compound; symmetry; system; functional; remark; result
Ba2MnO3; C2/c; substitutional S on the O site (SO) (site 2 of 4), site fraction 1/12; DFT (PBEsol); not the ground state; "total magnetic moment per cell 20 μ_B; highest spin moment of any atom 3.813 μ_B"
YZrN2; R-3m; -; WC; -; "DOS within ~0.2 eV of EF 0.240 states/eV per atom; mean Fermi velocity ⟨vF⟩ 8.182 10⁵ m/s"
Ba3Sr3Ca8; P-1; neutral Ba-on-Ca antisite (next to 4 Ba, 6 Ca and 2 Sr), 28-atom cell; DFT (PBEsol); -; DOS within ~0.4 eV of EF 1.429 states/eV per atom
LaPt2Ge; Pnma; (100) surface, 11.4 Å film; optB88-vdW; -; E_vac − EF 4.75 eV
NiCu2Al; I4/mmm; -; PET-OMAD-S (machine-learned potential); -; V/N 11.6 Å3/atom
HfSSe; C2/c; isolated sheet, 2-layer-thick film; rev-vdW-DF2; -; directionally averaged hole effective mass (harmonic mean) 0.220 m_e
Zn7S3Te3Se; Cm; -; DFT (r2SCAN); -; calculated band-gap energy 1.25 eV
Ti3VRu2Si4; Amm2; -; DFT (r2SCAN); -; mean interatomic distance between vanadium and its 15 nearest neighbouring atoms 2.888 Å
CaPb4S5; Immm; neutral Ca-on-Pb antisite (CaPb) (site 2 of 2), 30-atom supercell, referenced to the pure elements; DFT (r2SCAN); -; formation energy -3.47 eV
SrPd2Si2; I4/mmm; -; DFT (r2SCAN); -; DOS within ~0.2 eV of EF 0.540 states/eV per atom
YAg6Al4; P-6m2; neutral H interstitial defect (H_i), simulation box of 33 atoms; DFT-LDA; -; DOS within ~0.4 eV of EF 0.303 states/eV per atom
Cu2Cr3SbSe8; R-3m; neutral O interstitial defect (O_i), simulation box of 28 atoms; DFT (r2SCAN); -; "DOS within ~0.4 eV of EF 0.255 states/eV per atom; spin polarization near the Fermi level 23.11 %; total magnetic moment per cell 16.88 μ_B; highest spin moment of any atom 3.038 μ_B"
orthorhombic KCN; Pmmn; (001) surface, film thickness 21.1 Å; MVS; -; calculated band-gap energy 5.21 eV
YU3Bi4; Pm-3m; -; PBEsol+SOC; -; "DOS within ~0.4 eV of EF 2.190 states/eV per atom; highest spin moment of any atom 2.049 μ_B; maximum absolute local orbital moment 3.562 μ_B; mixing enthalpy with respect to Fm-3m UBi and Fm-3m YBi 2.353 meV atom⁻¹"
Ti2Co3Ga; P-3m1; (10-10) surface, film thickness 3.5 Å; WC; -; magnetic moment 0.14 μ_B/atom
Pb4Sn3S6Se; Cm; substitutional Cd on the Pb site (CdPb) (site 1 of 4), site fraction 1/12; hybrid DFT (HSE06); -; ΔE_sub -0.07 eV
CoPt3Ni2; C2/m; (100) surface, film thickness 19.4 Å; DFT (r2SCAN); -; E_vac − EF 5.01 eV
Ga2Al4P3Sb3; Pm; neutral Cu interstitial defect (Cu_i), 48-atom supercell, referenced to the pure elements; PET-MAD-S 1.6 (machine-learned potential); -; formation energy 1.10 eV
Cs3IrO4; I4/mmm; substitutional S on the O site (SO), site fraction 1/16; hybrid DFT (HSE06); -; "calculated width of the largest electronic gap close to EF 1.625 eV; calculated HOMO-LUMO gap 1.625 eV; total magnetic moment per cell 8 μ_B; highest spin moment of any atom 0.811 μ_B"
AuInSn; F-43m; -; DFT-LDA; -; lowest ω_opt(Γ) (< 0 if imaginary) 120.3 cm⁻¹
CrTiCN; P4mm; -; DFT (r2SCAN); doubtful; ΔEf -0.92 eV/atom
Ir8Rh2Co; C2/m; (001) surface, 11.6 Å film; r2SCAN+rVV10; -; "DOS within ~0.2 eV of EF 1.120 states/eV per atom; spin polarization near the Fermi level -7.11 %; highest spin moment of any atom 2.030 μ_B"
TiPtGe2; Pmc2_1; -; PET-OMat-S (machine-learned potential); -; ΔEf -0.46 eV/atom
Mg2YPd3; P4/mmm; La substituting for Y, 1 in 4; MS0; -; DOS within ~0.4 eV of EF 0.431 states/eV per atom
CaAg2Ga2; I4/mmm; -; v2-sregTM; -; DOS within ~0.4 eV of EF 0.490 states/eV per atom
Cr2NiB2; P4/mbm; neutral B-on-Ni antisite (BNi), simulation box of 40 atoms; hybrid DFT (HSE06); -; DOS within ~0.4 eV of EF 0.462 states/eV per atom
MnFe2Ni; P-6m2; neutral Fe-on-Ni antisite (FeNi), simulation box of 36 atoms; DFT (r2SCAN); -; "average nearest-neighbor outward relaxation at the defect site 0.017 Å; largest atomic shift in the host crystal 0.060 Å"
Hf3Ge2; P4/mbm; La substituting for Hf (4-fold site), 1 in 18; mBEEF; doubtful: it includes the strain energy of another functional's geometry; ΔE_sub 1.95 eV
HfSnS4; C2/c; sheet, 1 layer; HLE17; -; electron affinity 6.96 eV
CoNiCu3; R3m; (11-20) surface, film thickness 7.4 Å; DFT (PBEsol); -; E_vac − EF 4.50 eV
Zr5NO2; C2/c; (110) surface, film thickness 9.8 Å; r2SCAN+rVV10; -; DOS within ~0.2 eV of EF 0.620 states/eV per atom
Sr3SeTeS; C2/m; -; DFT (r2SCAN); -; V/N 32.0 Å3/atom